Ca2Ag4GaAl3 [P-4m2, no. 115] by r²SCAN => DOS at the Fermi level 0.43 per eV per atom
W2Mo [P-3m1] by r²SCAN (remark: metallic, and in good metals electrons carry most of the heat) => K/G 2.04, speed of sound (longitudinal) 5.57 km s⁻¹, transverse sound velocity 3.03 km s⁻¹, vm 3.38 km s⁻¹, T_Debye 401 K, glass limit of κ_lat 1.0 W/m·K